Compound	Symmetry	Method	Result
CaPtAl5	P4/mmm	r2SCAN	3d-projected local density of states at the Fermi level per eV per calcium atom 0.29; 5d-projected local density of states at the Fermi level per eV per platinum atom 0.14; 3p-projected local density of states at the Fermi level per eV per aluminum atom 0.20
CaLa3Sn2	Ibam	r2SCAN	3d-projected local density of states at the Fermi level per eV per calcium atom 0.20; 5d-projected local density of states at the Fermi level per eV per lanthanum atom 0.46; 4f-projected local density of states at the Fermi level per eV per lanthanum atom 0.062; 5s-projected local density of states at the Fermi level per eV per tin atom 0.009; 5p-projected local density of states at the Fermi level per eV per tin atom 0.16
MgNiGe2	No. 63	r2SCAN	3d-projected local density of states at the Fermi level per eV per nickel atom 0.37; 4s-projected local density of states at the Fermi level per eV per germanium atom 0.10; 4p-projected local density of states at the Fermi level per eV per germanium atom 0.24
YMg3Cu	No. 65	r2SCAN	4d-projected local density of states at the Fermi level per eV per yttrium atom 1.37; 3d-projected local density of states at the Fermi level per eV per copper atom 0.071
CoNbS2	No. 14	r2SCAN	3d-projected local density of states at the Fermi level per eV per cobalt atom 0.33; 4d-projected local density of states at the Fermi level per eV per niobium atom 0.32; 3p-projected local density of states at the Fermi level per eV per sulfur atom 0.061
FrCo5Se8	C2/m	r2SCAN	3d-projected local density of states at the Fermi level per eV per cobalt atom 0.14; 4p-projected local density of states at the Fermi level per eV per selenium atom 0.048
NaCl-type neptunium monotelluride	-	r²SCAN+rVV10	6d-projected local density of states at the Fermi level per eV per neptunium atom 0.74; 5f-projected local density of states at the Fermi level per eV per neptunium atom 0.70; 5s-projected local density of states at the Fermi level per eV per tellurium atom 0.004; 5p-projected local density of states at the Fermi level per eV per tellurium atom 0.072
Sr2PdAu3Sn4	No. 115	r2SCAN	4d-projected local density of states at the Fermi level per eV per strontium atom 0.42; 4d-projected local density of states at the Fermi level per eV per palladium atom 0.32; 5d-projected local density of states at the Fermi level per eV per gold atom 0.11; 5s-projected local density of states at the Fermi level per eV per tin atom 0.081; 5p-projected local density of states at the Fermi level per eV per tin atom 0.52
C15 NpRu2	-	r2SCAN	6d-projected local density of states at the Fermi level per eV per neptunium atom 0.30; 5f-projected local density of states at the Fermi level per eV per neptunium atom 1.06; 4d-projected local density of states at the Fermi level per eV per ruthenium atom 0.67
Mn2FePt	No. 119	r2SCAN	3d-projected local density of states at the Fermi level per eV per manganese atom 0.38; 3d-projected local density of states at the Fermi level per eV per iron atom 0.63; 5d-projected local density of states at the Fermi level per eV per platinum atom 0.20
SrRhAs2	No. 63	r2SCAN	4d-projected local density of states at the Fermi level per eV per strontium atom 0.24; 4d-projected local density of states at the Fermi level per eV per rhodium atom 0.82; 4s-projected local density of states at the Fermi level per eV per arsenic atom 0.084; 4p-projected local density of states at the Fermi level per eV per arsenic atom 0.42
Sr2Zn3Ga4Ge	No. 115	r2SCAN	4d-projected local density of states at the Fermi level per eV per strontium atom 0.32; 3d-projected local density of states at the Fermi level per eV per zinc atom 0.013; 4s-projected local density of states at the Fermi level per eV per gallium atom 0.046; 4p-projected local density of states at the Fermi level per eV per gallium atom 0.40; 4s-projected local density of states at the Fermi level per eV per germanium atom 0.068; 4p-projected local density of states at the Fermi level per eV per germanium atom 0.24
Ca2AgAu	No. 26	r2SCAN	3d-projected local density of states at the Fermi level per eV per calcium atom 0.44; 4d-projected local density of states at the Fermi level per eV per silver atom 0.025; 5d-projected local density of states at the Fermi level per eV per gold atom 0.035
Ba3Ag4Ga4	Immm	r2SCAN	5d-projected local density of states at the Fermi level per eV per barium atom 0.68; 4d-projected local density of states at the Fermi level per eV per silver atom 0.066; 4s-projected local density of states at the Fermi level per eV per gallium atom 0.048; 4p-projected local density of states at the Fermi level per eV per gallium atom 0.99
hexagonal rhenium diboride	No. 194	r2SCAN	5d-projected local density of states at the Fermi level per eV per rhenium atom 0.46; 2p-projected local density of states at the Fermi level per eV per boron atom 0.058
Ag2PoSe3	No. 15	r²SCAN+rVV10	4d-projected local density of states at the Fermi level per eV per silver atom 0.061; 6p-projected local density of states at the Fermi level per eV per polonium atom 0.20; 4p-projected local density of states at the Fermi level per eV per selenium atom 0.15
NiPd3Sn2	Ibam	r2SCAN	3d-projected local density of states at the Fermi level per eV per nickel atom 0.20; 4d-projected local density of states at the Fermi level per eV per palladium atom 0.12; 5s-projected local density of states at the Fermi level per eV per tin atom 0.065; 5p-projected local density of states at the Fermi level per eV per tin atom 0.22
Mn2TaAl	No. 123	r2SCAN	3d-projected local density of states at the Fermi level per eV per manganese atom 0.61; 5d-projected local density of states at the Fermi level per eV per tantalum atom 0.60; 3p-projected local density of states at the Fermi level per eV per aluminum atom 0.24
ordered MoAs0.5P0.5	No. 44	r2SCAN	4d-projected local density of states at the Fermi level per eV per molybdenum atom 1.14; 4s-projected local density of states at the Fermi level per eV per arsenic atom 0.013; 4p-projected local density of states at the Fermi level per eV per arsenic atom 0.10; 3p-projected local density of states at the Fermi level per eV per phosphorus atom 0.085
LaCu2Al2	No. 139	r2SCAN	5d-projected local density of states at the Fermi level per eV per lanthanum atom 0.97; 4f-projected local density of states at the Fermi level per eV per lanthanum atom 0.078; 3d-projected local density of states at the Fermi level per eV per copper atom 0.12; 3p-projected local density of states at the Fermi level per eV per aluminum atom 0.55
Tl2Pb7	P-31m	r2SCAN	6s-projected local density of states at the Fermi level per eV per thallium atom 0.087; 6p-projected local density of states at the Fermi level per eV per thallium atom 0.29; 6s-projected local density of states at the Fermi level per eV per lead atom 0.050; 6p-projected local density of states at the Fermi level per eV per lead atom 0.41
ZrPd8In2	C2/m	r2SCAN	4d-projected local density of states at the Fermi level per eV per zirconium atom 0.74; 4d-projected local density of states at the Fermi level per eV per palladium atom 0.27; 5s-projected local density of states at the Fermi level per eV per indium atom 0.11; 5p-projected local density of states at the Fermi level per eV per indium atom 0.39
Sc3Pt2Ga9	No. 71	r2SCAN	3d-projected local density of states at the Fermi level per eV per scandium atom 0.69; 5d-projected local density of states at the Fermi level per eV per platinum atom 0.17; 4s-projected local density of states at the Fermi level per eV per gallium atom 0.038; 4p-projected local density of states at the Fermi level per eV per gallium atom 0.16
YHfRh2	No. 123	r2SCAN	4d-projected local density of states at the Fermi level per eV per yttrium atom 0.57; 5d-projected local density of states at the Fermi level per eV per hafnium atom 0.58; 4d-projected local density of states at the Fermi level per eV per rhodium atom 0.52